Q: What does rev-vdW-DF2 give for atomic Mo adsorbed on Si-terminated Mo3Si(110) precovered with 5.9 O per nm² (1.35 nm² cell) (remark: the layer rearranges into a higher form than its reference, and a lower one may exist)?
A: The shortest Mo_ads–Mo_surf distance is 2.40 Å and the shortest adsorbate-to-substrate Mo–Si bond distance is 2.48 Å.

Task: estimate the rev-vdW-DF2 result for MoOCl₃ adsorbed on Mo(110) with an Cl precoverage of 8.0 nm⁻² (cell cross-section 1.12 nm^2) (remark: the layer rearranges into a higher form than its reference, and a lower one may exist).
Answer: shortest Mo_ads–Mo_surf distance 2.45 Å, shortest adsorbate-to-substrate Cl–Mo bond distance 2.62 Å, shortest adsorbate-to-substrate O–Mo bond distance 2.04 Å, maximum Mo–Cl bond distance in the adsorbate 2.35 Å and internal Mo-O bond length of the adsorbate 2.07 Å